First-principles data

Compound & Space group & Case & Functional & Remark & Result \\
\hline
normal-density SiO$_{2}$ continuous random network generated by bond switching & - & reaction Si-O + HBr → Si-Br + H-O of one molecule with one Si-O bond, averaged over 3 representative bonds & r²SCAN on r²SCAN+rVV10 geometries & barely checked against measurements; the glass is a bond-switching model; probably about 0.2 eV too low, to judge by coupled cluster on molecules; at some sites the attacked bond doesn't fully break; at some sites a higher saddle may lie on the way & relative TS energy ΔE$_{TS}$ (w.r.t. the gas-phase reactant and guest-free glass) 2.33 eV; E$_{TS}$ − E(lowest state of the molecule beside the bond) 1.47 eV \\
Al$_{2}$O$_{3}$(0001) (α phase, bare surface) & - & ligand transfer O* + PCl3 → O-PCl2* + Cl*, which hands Cl to a top Al atom (originally bonded to 3 O), 1.37 nm^2 surface supercell & HSE06-D3(BJ)//r²SCAN+rVV10 & not checked against measurements & lowest reaction energy found among the sites, separated reactants to product -2.12 eV \\
amorphous In-Zn oxide (In:Zn = 2:1) & - & O atom (bonded to 4 In; 3.67 Å from the defect) at an O vacancy (charge 0; the missing O was bonded to 1 In and 2 Zn; nearest metals Zn at 1.7 Å, In at 1.8 Å, Zn at 2.4 Å, In at 3.5 Å and In at 3.5 Å) & HSE06 on r²SCAN geometries & such values missed their lab check; a learned potential made the glass; includes a lasting rearrangement of the glass & C_Q(¹⁷O) -2.62 MHz \\
2×2 In adatom structure of clean InN(0001) & - & reaction C3H8(g) → CH(CH3)2* + H* (dissociative adsorption; CH(CH3)2 goes to the In adatom and H to the In rest atom) at an adatom and the nearest rest atom (bare In and bare In), periodic surface cell, 1.30 nm² & transition-state theory on rev-vdW-DF2//r²SCAN+rVV10 & r2SCAN+rVV10 missed its lab check on barriers; its electronic state is in doubt; the path was followed in a higher electronic state; the surface has already gained unpaired spins & log k (base 10, s⁻¹) referenced to the adsorbed state, T = 400 °C 0.3; log k (base 10, s⁻¹) referenced to the adsorbed state, T = 550 °C 2.4; log k (base 10, s⁻¹) referenced to the adsorbed state, T = 700 °C 3.9 \\
monoclinic HfO2 & P21/c & Sn on Hf's site next to Zr on Hf's site, charge -2 & r²SCAN & - & Bader effective charge of an individual O atom at a distance of 3.0 Å from the defect center -1.30 e; Bader effective charge of an individual Hf atom at a distance of 3.1 Å from the defect center 2.62 e; Bader effective charge of an individual O atom at a distance of 3.2 Å from the defect center -1.33 e; Bader effective charge of an individual O atom at a distance of 3.5 Å from the defect center -1.34 e; Bader effective charge of an individual O atom at a distance of 3.8 Å from the defect center -1.36 e; Bader effective charge of an individual O atom at a distance of 4.0 Å from the defect center -1.33 e \\
Mo(C$_{6}$H$_{6}$)(CO)$_{3}$* dissociation to Mo(C$_{6}$H$_{6}$)(CO)$_{2}$* + CO* on CO-precovered Mo(110) (9.1 CO nm⁻²) & - & cell cross-section 1.75 nm^2 & optB88-vdW//rev-vdW-DF2 & the same calculation in rev-vdW-DF2 missed its lab check on clean surfaces' barriers; the barrier may be too high, as the path starts above the reactants' lowest state; any barrier to entering the layer is left out & E$_{a}$,app (from the gas-phase reactant) -2.74 eV \\
rhenium segregated at the Cu(111)∥Ru(0001) coincidence interface & - & solute on the most compressed Cu position, 1 solute per 0.72 nm² of interface area, 13:12 surface unit-cell matching, 16.1° relative rotation, Ru strains -2.7% and -2.7% & r²SCAN & not checked against measurements; an idealized interface, with no sites tried inside the Ru & segregation energy relative to a substitutional site in bulk Cu (negative = favorable segregation) -0.08 eV \\
amorphous In-Ga-Zn oxide (In:Ga:Zn = 2:1:1) & - & In atom (bonded to 5 O at 2.05 to 2.16 Å), defect-free, quenched sample 8 & r²SCAN & such values missed their lab check, which had only other elements; a learned potential made the glass & quadrupole coupling constant C_Q of ¹¹⁵In 202 MHz; asymmetry parameter η of the electric field gradient tensor 0.33 \\
B1-phase GaN with Ca occupying 12.5% and Sn occupying 12.5% of cation sites & - & relaxed lattice parameters and positions (zero stress), one Ga$_{36}$Ca$_{6}$Sn$_{6}$N$_{48}$ SQS, no configurational averaging & LDA & not checked against measurements & unit-cell parameter a 4.387 angstrom \\
a bilayer of GaSe-type GaInS2 (S-In-Ga-S from the bottom) on SnSe2 in AbC AccA stacking & - & sites lettered from the bottom, anions in capitals, strained to a common lattice & rev-vdW-DF2 & not checked against measurements & calculated band-gap energy 0.63 eV \\
gaseous Nb(NH2)4 & - & name: tetraamidoniobium & binary-encounter-Bethe (BEB) theory on G0W0 levels//ωB97X-D3(BJ) & not checked against measurements & electron collisional ionisation rate coefficient in a Maxwellian plasma with kT_e = 2 eV 1.3e-15 m³/s; electron collisional ionisation rate coefficient in a Maxwellian plasma with kT_e = 3 eV 7e-15 m³/s; electron collisional ionisation rate coefficient in a Maxwellian plasma with kT_e = 5 eV 3.4e-14 m³/s; electron collisional ionisation rate coefficient in a Maxwellian plasma with kT_e = 10 eV 1.5e-13 m³/s \\
one Re adatom on 4H-polytype SiC(0001) with every top Si capped by one H & - & surface reaction allowed & PBEsol & the same calculation in r2SCAN+rVV10 missed its lab check; it reacts with the surface, and a lower structure may well be missing & E$_{bind}$ vs. free atom (> 0 if bound) 4.18 eV \\
rhombohedral BaO$_{3}$Ti & - & point defect Ta$_\text{i}$ & r²SCAN with HSE06 band edges & a lower state may be missing; spin-orbit coupling matters here, and is left out; less sure for a partly filled d or f shell; an unsure finite-size correction; the host's gap is unsure; the guest may have taken a host atom's site & (5+/4+) transition level above the valence band 1.65 eV; (5+/4+) transition level below the conduction band 2.31 eV \\
self-trapped holes (a peroxide at charge +2) in amorphous InGaZnO4 (cooled at 3 K/ps) & - & on atoms within a few Å of an O site at the top of the valence band, originally bonded to Ga at 1.86 Å, Zn at 2.01 Å, Ga at 2.08 Å, Zn at 2.16 Å, Fermi level at the conduction band minimum, against the perfect film & HSE06 & a learned potential made the glass; not checked against measurements, and a related check on crystals missed; one site in one model & defect formation energy E^f[X^q] for q = +2 3.08 eV \\
H interstitial at SiO$_{2}$/polar Al$_{0.25}$Ga$_{0.75}$N interfaces & - & 1.5 Å into a-SiO$_{2}$ from interface 1, where SiO$_{2}$ meets the metal-polar (0001) face of Al$_{0.25}$Ga$_{0.75}$N, +1 charge: 1 N neighbour(s), -1 charge: 1 Al neighbour(s) & HSE06 & one site in one model; a metastable level; the H stays a proton, with its electrons on the stack's own atoms; this method missed its lab check & (0/-1) charge transition level above the VBM of Al$_{0.25}$Ga$_{0.75}$N 1.54 eV; (0/-1) charge transition level below the CBM of Al$_{0.25}$Ga$_{0.75}$N 2.18 eV; ε(0/-1) − E$_{VBM}$, a-SiO$_{2}$ 2.54 eV; separation between the amorphous SiO$_{2}$ conduction-band edge and the 0/-1 trap level, E$_{C}$ − E$_{t}$ 4.94 eV \\
CH3C(CH3)N adsorbed on Al-terminated NiAl(100) & - & - & rev-vdW-DF2 & this method missed its lab check & ΔE$_{f}$ (vs. CH$_{4}$(g), NH$_{3}$(g), H$_{2}$(g)) 1.02 eV \\